Simulation summary

Compound & Symmetry & System & Method & Remark & Result \\
\hline
CuGdGe24Si32P5H & P1 & - & r2SCAN & the magnetic order is undecided & max. atomic moment 6.82 μ_B; μ_0M_s 0.06 T; lowest energy among non-FM spin configurations, referenced to FM 0.0 meV per magnetic atom \\
AlZr3 & Pm-3n & (111) face & r2SCAN & - & specific surface energy 1.8 J/m² \\
Y7NiPd2H & Cmc21 & - & r2SCAN & - & average volume per atom 24 Å^3/atom \\
NiGe & P63/mmc & - & r2SCAN & - & E_f -0.2 eV/atom \\